Computed values

| compound | space group | case | theory | work function [eV] | experimental value |
|---|---|---|---|---|---|
| AlB2-type ScB2 | P6/mmm | (0001) surface | DFT (r2SCAN) | 3.26 | ScB2 (P6/mmm): work function 2.8 eV (Richardson value, stabilized emission, thermionic emission) |
| (100) Mn13Ge2 surface | P-1, no. 2 | - | DFT (r2SCAN) | 4.40 | - |
| (013) CuFe2Ge2 surface | Pmma, no. 51 | - | DFT (r2SCAN) | 4.57 | - |
| Ir2Si3 | R-3c | (11-26) surface | DFT (r2SCAN) | 4.79 | - |
| CaCu5-type LaNi5 | P6/mmm | (11-21) surface | DFT (r2SCAN) | 3.73 | LaNi5 (phase not stated): work function 3.47 eV (1200 to 1450 K, thermionic, at maximum emission current, thermionic emission) |
| (001) beta-Cu3Ti surface | - | - | DFT (r2SCAN) | 4.44 | - |
| (10-14) GaCo3Fe2 surface | P-3m1, no. 164 | - | DFT (r2SCAN) | 4.75 | - |
| (103) Ti2ScN3 surface | Immm, no. 71 | - | DFT (r2SCAN) | 2.46 | - |
| (101) Ga4Au3Sr surface | P4/mmm, no. 123 | - | DFT (r2SCAN) | 3.33 | - |
| V5Mn4Os | P4/mmm | (215) surface | DFT (r2SCAN) | 3.96 | - |
| Fe5Co4Ge | C2/m | (010) surface | DFT (r2SCAN) | 4.80 | - |
| TiRe2 | I4/mmm | (110) surface | DFT (r2SCAN) | 4.64 | - |
| (100) Au2Ni4Si7 surface | C2/m, no. 12 | nonmagnetic calculation | DFT (r2SCAN) | 4.87 | - |
| (013) AlMnY surface | Imma, no. 74 | - | DFT (r2SCAN) | 3.68 | - |
| Pr12Ni6Tl | Im-3 | (100) surface, no spin | DFT (r2SCAN) | 2.91 | - |
| LaNiAs2 | P4/nmm | (102) surface, no spin | r2SCAN+rVV10 | 3.77 | - |